DFT results

* Si4TiZr in Amm2, orthorhombic, Sc replacing Zr, 20% Sc doping: GGA-PBEsol density of states within about 0.4 eV of the Fermi energy 0.267 states/eV per atom
* AcN in P63mc, C substituting for N, 1 in 24: GGA-PBEsol density of states within about 0.4 eV of the Fermi energy 0.190 states/eV per atom